At the transition-state theory on RPBE//r2SCAN+rVV10 level, the etch step (*Ge)3GeBr + HF(g) → (*Ge)2GeBrF + *GeH (HF breaking the Ge-Ge back bond) on (111) surface of germanium with one H atop every top-layer Ge atom (1.25 nm² cell) (remark: r2SCAN+rVV10 missed its lab check on barriers) shows a log10 of the rate per vacant site in s⁻¹ for barrier crossing from the gas phase, 1 Torr and 25 °C of -34.5, a log10 of the rate per vacant site in s⁻¹ for barrier crossing from the gas phase, 1 Torr and 250 °C of -18.4 and a log10 of the rate per vacant site in s⁻¹ for barrier crossing from the gas phase, 1 Torr and 600 °C of -9.7.
According to transition-state theory on r2SCAN+rVV10, the reaction SiH4(g) → SiH3* + H* (dissociative adsorption; SiH3 goes to the As atom and H to the Ga atom) at two top atoms that face each other across a trough (bare Ga and bare As) on adsorbate-free GaAs(110) (1.35 nm² cell) (remark: this method missed its lab check on barriers) has a log₁₀ of the rate of crossing the barrier from the gas, per free site, in s⁻¹, at p = 1 Torr and T = 400 °C of 0.0, a log₁₀ of the rate of crossing the barrier from the gas, per free site, in s⁻¹, at p = 1 Torr and T = 550 °C of 0.4, a log₁₀ of the rate of crossing the barrier from the gas, per free site, in s⁻¹, at p = 1 Torr and T = 700 °C of 0.7, a base-10 logarithm of the rate constant (s⁻¹) at 400 °C, with the adsorbed state as the initial state of 7.0, a base-10 logarithm of the rate constant (s⁻¹) at 550 °C, with the adsorbed state as the initial state of 7.7 and a base-10 logarithm of the rate constant (s⁻¹) at 700 °C, with the adsorbed state as the initial state of 8.2.